Simulation summary

| compound | space group | theory | remark | theoretical surface electronic gap from a semilocal exchange-correlation functional [eV] |
|---|---|---|---|---|
| Cu2 Se2 Si1 Te2 Zn1 | C2 | a search for surface states (r²SCAN) | may differ on a face or cut of like energy | 0.72 |
| Hf2 N4 Zr1 | Cmcm | a search for surface states (r²SCAN) | - | 0.26 |
| Ge1 In2 Se4 | C2/m | a search for surface states (r²SCAN) | - | 0.31 |
| chalcopyrite AgAlTe2 | - | a search for surface states (r²SCAN+rVV10) | may differ on a face or cut of like energy | 1.68 |